Sn2SiGeS4Se4 (space group P-1) by HSE12 -> me* 0.47 m0
TaGaO4 (space group I4_1md) by r2SCAN+D3(BJ)-ATM -> me* 0.91 m0
AuTlThSeS2 (space group Cmcm) by TM (remark: doubtful) -> me* 0.82 m0
Al5InSbAs5 (space group Pm) by DFT-PBEsol -> me* 0.12 m0